Computed values

formula; system; method; remark; energy relative to 0.937 wurtzite ZnO + 0.063 wurtzite BeO [meV per formula unit]
rocksalt ZnO with 1 Zn replaced by Be in a supercell of 16 formula units; stress-free; HSE06 on r2SCAN+rVV10 geometries; not checked against measurements; 350.6